At the PET-OMAD-S (machine-learned potential) level, HfTaVN3 [P3m1] shows a V/N of 10 Å³/atom.
At the r²SCAN level, trigonal Ta3W2Mo4 [P-3m1] shows a V/N of 16 Å³/atom.